Computed values

MnMo<sub>6</sub>Te<sub>6</sub> [#12], neutral point defect Mo<sub>i</sub>, vs. pure elements, 26 atoms/cell by r2SCAN+rVV10 (remark: not the ground state; doubtful) -> defect formation energy 2.79 eV
zinc blende indium(III) arsenide, point defect Cl<sub>As</sub>, 1 of 16 replaced by DFT (r2SCAN) (remark: doubtful) -> substitution energy 0.97 eV
Cr<sub>4</sub>Mo<sub>3</sub> [#139], (110) surface, 10.5-Å-thick slab by PET-OMat-S (machine-learned potential) -> surface energy 2.80 J/m2
Au<sub>3</sub>Cu<sub>2</sub>Zr<sub>3</sub> [#189], (10-10) surface, 5.9-Å-thick slab by DFT (r2SCAN) -> mean distance to the nearest neighbour 2.686 Å, distance between the film's outermost nuclei 4.302 Å, shortest distance between two atoms 2.582 Å